Task: estimate the TASK on r2SCAN geometries result for Fd-3m Si_(1−x)Ga_x with x = 1.85% (9.2×10²⁰ substitutional Ga atoms per cm³) (neutral dopants in a periodic supercell, undoped r2SCAN lattice parameters, without SOC) (remark: not checked against measurements).
Answer: M_rms·V_cell for dopant scattering of holes (q = 0.67 Å⁻¹, states 0.38 eV from Ev) 43 eV Å³